Computed values

With PBE, we obtain for Ru2NiPtGeSi3 (space group Pm) (2 + 2 superlattice) an average nearest-neighbor distance around Pt (CN = 6) of 2.526 Å and an average nearest-neighbor distance around Ni (CN = 6) of 2.452 Å.

With PBEsol, we obtain for SnPtS2SeTe (space group Pm) (1 + 1 superlattice) an average nearest-neighbor distance around Pt (CN = 6) of 2.521 Å and an average nearest-neighbor distance around Sn (CN = 6) of 2.684 Å.